Relaxed structures from a DFT study of Rh(C2H4) adsorbed on Al/Rh-terminated RhAl(110) precovered with 5.9 AlCl per nm²

They can include metastable forms and reference structures, such as a clean host or a free molecule. Learned potentials proposed many of the starting structures, and made any amorphous part.

A slab (Al38C2Cl6H4Rh33), relaxed in rev-vdW-DF2 with the first 32 atoms held:
83
Lattice="10.3569 0 0 -3.4523 9.7646 0 0 0 25" pbc="T T F"
Rh 0.863 1.221 6
Al 3.452 1.221 6
Rh 6.042 1.221 6
Al 8.631 1.221 6
Al 0 3.662 6
Rh 2.589 3.662 6
Al 5.178 3.662 6
Rh 7.768 3.662 6
Rh -0.863 6.103 6
Al 1.726 6.103 6
Rh 4.315 6.103 6
Al 6.905 6.103 6
Al -1.726 8.544 6
Rh 0.863 8.544 6
Al 3.452 8.544 6
Rh 6.042 8.544 6
Al 0 0 8.114
Rh 2.589 0 8.114
Al 5.178 0 8.114
Rh 7.768 0 8.114
Rh -0.863 2.441 8.114
Al 1.726 2.441 8.114
Rh 4.315 2.441 8.114
Al 6.905 2.441 8.114
Al -1.726 4.882 8.114
Rh 0.863 4.882 8.114
Al 3.452 4.882 8.114
Rh 6.042 4.882 8.114
Rh -2.589 7.324 8.114
Al 0 7.324 8.114
Rh 2.589 7.324 8.114
Al 5.179 7.324 8.114
Rh 0.863 1.22 10.194
Al 3.455 1.231 10.229
Al 8.627 1.211 10.23
Rh 2.602 3.648 10.219
Al -0.011 3.661 10.213
Rh 7.743 3.675 10.232
Rh -0.864 6.102 10.193
Al 1.717 6.112 10.23
Rh 4.319 6.101 10.204
Al 6.915 6.093 10.235
Al -1.717 8.543 10.213
Rh 0.887 8.531 10.229
Al 3.455 8.545 10.246
Rh 6.027 8.559 10.22
Rh 6.04 1.222 10.252
Al 5.178 3.663 10.252
Rh 2.617 0.068 12.284
Rh 9.465 2.372 12.287
Rh 0.884 4.893 12.263
Al 3.433 4.892 12.281
Al 5.203 7.314 12.285
Rh 7.748 7.312 12.267
Al 1.642 2.486 12.386
Al 6.887 2.452 12.361
Al 8.655 4.769 12.433
Rh 2.627 7.317 12.434
Al -0.023 7.437 12.427
Al -3.37 9.719 12.389
Al 1.741 9.754 12.359
Rh 4.304 2.451 12.491
Rh 6.011 4.889 12.462
Rh 4.32 9.755 12.491
Al 3.298 1.081 14.323
Al 8.774 1.354 14.322
Al 1.606 5.906 14.344
Rh -0.856 6.091 14.276
Al 4.993 3.807 14.447
Al 7.037 6.328 14.372
Al 3.622 8.392 14.441
Cl 3.07 4.843 15.741
Cl 5.5 7.396 15.727
Cl 6.101 3.272 16.204
Cl 2.402 8.808 16.163
C -0.417 5.696 16.345
C -1.767 6.202 16.285
Cl 2.798 1.126 16.369
Cl 9.214 1.325 16.382
H -0.265 4.629 16.536
H 7.804 5.49 16.579
H -1.94 7.223 16.641
H 0.334 6.345 16.809

A slab (Al38C2Cl6H4Rh33), relaxed in rev-vdW-DF2 with the first 32 atoms held:
83
Lattice="10.3569 0 0 -3.4523 9.7646 0 0 0 25" pbc="T T F"
Rh 0.863 1.221 6
Al 3.452 1.221 6
Rh 6.042 1.221 6
Al 8.631 1.221 6
Al 0 3.662 6
Rh 2.589 3.662 6
Al 5.178 3.662 6
Rh 7.768 3.662 6
Rh -0.863 6.103 6
Al 1.726 6.103 6
Rh 4.315 6.103 6
Al 6.905 6.103 6
Al -1.726 8.544 6
Rh 0.863 8.544 6
Al 3.452 8.544 6
Rh 6.042 8.544 6
Al 0 0 8.114
Rh 2.589 0 8.114
Al 5.178 0 8.114
Rh 7.768 0 8.114
Rh -0.863 2.441 8.114
Al 1.726 2.441 8.114
Rh 4.315 2.441 8.114
Al 6.905 2.441 8.114
Al -1.726 4.882 8.114
Rh 0.863 4.882 8.114
Al 3.452 4.882 8.114
Rh 6.042 4.882 8.114
Rh -2.589 7.324 8.114
Al 0 7.324 8.114
Rh 2.589 7.324 8.114
Al 5.179 7.324 8.114
Al 3.439 1.193 10.229
Rh 6.055 1.195 10.206
Al 8.631 1.218 10.228
Rh 0.821 1.256 10.229
Al 0 3.664 10.241
Rh 2.569 3.667 10.196
Al 5.177 3.654 10.208
Rh 7.772 3.67 10.207
Rh -0.845 6.097 10.241
Al 1.72 6.098 10.233
Rh 4.317 6.116 10.227
Al 6.909 6.118 10.238
Rh 0.898 8.507 10.224
Al 3.444 8.537 10.237
Al -1.715 8.563 10.24
Rh 6.034 8.559 10.22
Al 6.893 2.444 12.271
Rh 4.34 2.469 12.273
Al 3.468 4.855 12.264
Al 8.608 4.907 12.329
Al 5.17 7.309 12.337
Rh 7.763 7.296 12.33
Rh -0.845 9.763 12.253
Al 0.096 0.025 12.386
Al 5.116 0.047 12.44
Rh 7.71 0.004 12.361
Al 1.815 2.402 12.42
Rh 9.453 2.469 12.442
Rh 0.886 4.848 12.435
Rh 6.035 4.861 12.398
Al -0.06 7.361 12.438
Rh 2.544 7.294 12.459
Al 5.131 3.489 14.309
Al 6.824 6.256 14.342
Al 8.545 1.251 14.432
Al -0.065 3.733 14.4
Al 3.626 8.408 14.403
Rh 6.013 8.665 14.379
Al 1.952 5.973 14.461
Cl 6.492 2.082 15.656
Cl 3.631 4.569 15.739
Cl 0.344 5.473 16.007
H -2.454 9.656 16.022
C -3.01 8.722 16.143
Cl -0.489 2.35 16.17
Cl 2.492 7.966 16.243
Cl 7.238 5.332 16.251
H -2.392 7.833 16.258
C 6.027 8.741 16.613
H 5.581 7.821 16.999
H 5.578 9.658 16.997
